According to HSE06 (partly with r²SCAN force constants) + T-matrix and Boltzmann transport, a Sn substitutional on Si in 3C-carborundum (charge-neutral) (remark: the same calculation in r2SCAN missed its lab check; may not be converged in the phonon mesh; from a small supercell, whose images affect the defect strongly) has a κ_L at 300 K with 1 × 10¹⁷ defects/cm³ of 536 W/m-K, a lattice thermal conductivity κ_L (300 K, 1e18 defects/cm³) of 503 W/m-K, a k_L (300 K, defect conc. 1e19 cm⁻³) of 397 W/m-K and a lattice thermal conductivity (LTC) with 1 × 10^20 defects/cm^3 at T = 300 K of 215 W/m-K.